Simulation summary

Crystal  Case  Method  Remark  Result
amorphous phase of HfAl2O5  reaction Al-O + H2O → Al-OH + H-O of one molecule with one Al-O bond, at one 1.96 Å bond picked as typical, with the attacked Al bonded to 6 O, and the leaving O to 4 Al at angles of 92°, 102° and 166° to the bond, in the product  r2SCAN+rVV10  a learned potential made the glass; other bonds change too; the molecule falls apart with no barrier  atoms-in-molecules (AIM) charge on the Al undergoing attack 2.50 e; partial charge (Bader) on the leaving O -1.58 e; Bader charge on the O atom of the molecule -1.52 e; QTAIM charge of the transferred H atom 0.66 e
amorphous phase of Al2O3  reaction Al-O + CH3OH → Al-OCH3 + H-O of one molecule with one Al-O bond, at one 1.72 Å bond picked for a low product, with the attacked Al bonded to 4 O, and the leaving O to 3 Al at angles of 127° and 148° to the bond, in the product  r2SCAN+rVV10  a learned potential made the glass; other bonds change too; the molecule falls apart with no barrier; the attacked bond doesn't fully break  atoms-in-molecules (AIM) charge on the Al undergoing attack 2.50 e; partial charge (Bader) on the leaving O -1.49 e; Bader charge on the O atom of the molecule -1.43 e; QTAIM charge of the transferred H atom 0.63 e
amorphous Al3O3N  reaction Al-N + H2O → Al-OH + H-N of one molecule with one Al-N bond, at one 1.82 Å bond picked as typical, with the attacked Al bonded to 2 O and 2 N, and the leaving N to 4 Al at angles of 106°, 115° and 127° to the bond, before the molecule comes  r2SCAN+rVV10  a learned potential made the glass  atoms-in-molecules (AIM) charge on the Al undergoing attack 2.43 e; partial charge (Bader) on the leaving N -2.39 e
amorphous phase of Al2SiO5  reaction Al-O + HF → Al-F + H-O of one molecule with one Al-O bond, at one 1.72 Å bond picked for a low transition state, with the attacked Al bonded to 4 O, and the leaving O to 1 Si and 1 Al at an angle of 156° to the bond, before the molecule comes  r2SCAN+rVV10  a learned potential made the glass  atoms-in-molecules (AIM) charge on the Al undergoing attack 2.50 e; partial charge (Bader) on the leaving O -1.63 e